r2SCAN+U predicts that NiIn2PuO8 (C2/m) has an E(VB) − E(VB−1) in the spin channel of the valence-band maximum of 0.01 eV. DFT-r2SCAN predicts that NpKRb2F6 (P21/c) has an E(VB) − E(VB−1) in the spin channel of the valence-band maximum of 0.00 eV. DFT-r2SCAN predicts that CmIrH6 (R-3m) has an E(VB) − E(VB−1) in the spin channel of the valence-band maximum of 0.01 eV. DFT-r2SCAN predicts that CrMn2Si6 (C222) has an E(VB) − E(VB−1) in the spin channel of the valence-band maximum of 0.48 eV. r2SCAN+U+rVV10 predicts that Mo2Cs3Br9 (P63/mmc) has an E(VB) − E(VB−1) in the spin channel of the valence-band maximum of 0.00 eV. r2SCAN+U gives ZnFeSnO4 (P4122) an E(VB) − E(VB−1) in the spin channel of the valence-band maximum of 0.06 eV. r2SCAN+rVV10 gives MnRb6S4 (P63mc) an E(VB) − E(VB−1) in the spin channel of the valence-band maximum of 0.00 eV. DFT-r2SCAN gives OsAgCl6 (P42/m) an E(VB) − E(VB−1) in the spin channel of the valence-band maximum of 0.00 eV. DFT-r2SCAN gives Nb2Gd4Na2K2O13 (C2/c) an E(VB) − E(VB−1) in the spin channel of the valence-band maximum of 0.00 eV. r2SCAN+U+rVV10 predicts that MoTlBr6 (P-1) has an E(VB) − E(VB−1) in the spin channel of the valence-band maximum of 0.00 eV. r2SCAN+rVV10 predicts that TiCsPo2 (C2/c) has an E(VB) − E(VB−1) in the spin channel of the valence-band maximum of 0.01 eV. DFT-r2SCAN predicts that Cu2YGdO2Se2 (P4mm) has an E(VB) − E(VB−1) in the spin channel of the valence-band maximum of 0.00 eV. r2SCAN+U predicts that AlTi2VO6 (P1) has an E(VB) − E(VB−1) in the spin channel of the valence-band maximum of 0.30 eV. DFT-r2SCAN gives OsGaSr2O6 (Fm-3m) an E(VB) − E(VB−1) in the spin channel of the valence-band maximum of 0.44 eV. r2SCAN+U gives Tl3Zn2NiF9 (P-3m1) an E(VB) − E(VB−1) in the spin channel of the valence-band maximum of 0.00 eV. r2SCAN+U predicts that Sr2LuWO6 (C2/m) has an E(VB) − E(VB−1) in the spin channel of the valence-band maximum of 2.18 eV. r2SCAN+U+rVV10 gives VInHgCl6 (C2) an E(VB) − E(VB−1) in the spin channel of the valence-band maximum of 0.01 eV. DFT-r2SCAN gives GdZn3N3 (P63/mmc) an E(VB) − E(VB−1) in the spin channel of the valence-band maximum of 0.00 eV. DFT-r2SCAN predicts that CrBeTlS3 (Cmcm) has an E(VB) − E(VB−1) in the spin channel of the valence-band maximum of 0.31 eV. r2SCAN+U gives Mn2Ca3O7 (Cmcm) an E(VB) − E(VB−1) in the spin channel of the valence-band maximum of 0.00 eV. r2SCAN+U predicts that α-CrPO4-type SrCo2FeP3O12 has an E(VB) − E(VB−1) in the spin channel of the valence-band maximum of 0.00 eV. r2SCAN+U predicts that U2LiO6 (Pnn2) has an E(VB) − E(VB−1) in the spin channel of the valence-band maximum of 0.00 eV and a separation of the valence-band edges of the two spin channels of 0.72 eV. DFT-r2SCAN predicts that CaFe2O4-type Gd2BaO4 has an E(VB) − E(VB−1) in the spin channel of the valence-band maximum of 0.00 eV. DFT-r2SCAN predicts that RuSr2K3O6 (C2/m) has an E(VB) − E(VB−1) in the spin channel of the valence-band maximum of 0.00 eV.